[PBEsol ΔSCF on r²SCAN+rVV10 geometries] clean (001) face of HfO2 in the monoclinic phase, surface Hf atom (bonded to 4 O, and to 2 Cl of the adsorbate; 0.8 Å below the adsorbate-free surface's top heavy atom) beside intact adsorbed BCl3, coverage 0.95 per nm² (remark: its lab check passed, but had no case like this; the surface is metastable, as it has a lower form; its calibration, in a metal, may not carry over; at best metastable, as a reacted form is lower; a bond of the surface opens; less sure for a transition metal in a compound): core-level Hf 4f7/2 binding energy (from the vacuum level of the adsorbate-free surface, calibrated to one measured line) = 22.06 eV